Simulation summary

crystal; symmetry; theory; absorption cross section per particle volume (C_abs/V) for a small sphere immersed in water, 400 to 700 nm [μm²/μm³]; absorption cross section per particle volume (C_abs/V) for a small sphere immersed in water, 700 to 1350 nm [μm²/μm³]
RhTi3; No. 223; r²SCAN; 16; 3.4
AlRu5Zr2Si2; No. 127; r²SCAN; 9.1; 2.9
NiY2As; No. 38; r²SCAN; 18; 6.1
NbP2 (niobium diphosphide); No. 12; r²SCAN; 7.2; 2.6
Sr4Mg3Zn; P4/mmm; r²SCAN; 36; 9.1
ZnMo2Ti3; No. 65; r²SCAN; 11; 4.5
OsDy3; No. 62; r²SCAN; 13; 5.7
Sn7Ni2Nd3; No. 65; r²SCAN; 14; 4.3
Al2NiZr2; No. 15; r²SCAN; 16; 5.9
SrRhAs2; Imm2; r²SCAN; 13; 6.4
Hf5Ir3; P63/mcm; r²SCAN; 12; 4.4
Al7Ir5Y6; No. 193; r²SCAN; 16; 4.8